Calculations on molecular O₂ at an interstitial site in a-Ga-Zn-O (Ga:Zn atomic ratio 5:1) with r²SCAN (remark: a learned potential made the glass; not checked against measurements, and a related check on crystals missed) yield a σ(U) over sites next to voids of 0.33 eV.